Computed values

With PBEsol, we obtain for a (010)-oriented TiAlV₂C₄ surface (space group C2/m) (film 5.9 angstroms in thickness) a work function of 4.30 eV.
With PBEsol, we obtain for a (100)-oriented CaIrNiP₂ surface (space group I-4m2) (film 5.9 angstroms in thickness) a work function of 4.05 eV.
With rVV10, we obtain for a two-dimensional structure of TiSnSSe₃ (space group Cm) (1-layer slab) (remark: doubtful) a work function of 5.87 eV.
Calculations on a (11-20)-oriented Nb₂W₃Mo₄ surface (space group P-3m1) (film 6.7 angstroms in thickness) with r2SCAN yield a work function of 4.72 eV.
With r2SCAN, we obtain for a (10-11)-oriented RhPt₃Pd₃ surface (space group R-3) (film 11.4 angstroms in thickness) a work function of 5.36 eV.
With LDA, we obtain for a sheet of ZrMoTe4 (space group Cm) (1 layer) a work function of 5.42 eV.
Calculations on a (0001)-oriented Co₂Ga₂Sn surface (space group P-3m1) (film 14.6 angstroms in thickness) with PBEsol yield a work function of 4.72 eV.
With HSEsol, we obtain for a (10-10)-oriented Y₃NiGa₃Si₂ surface (space group P-62m) (film 5.9 angstroms in thickness) a work function of 3.46 eV.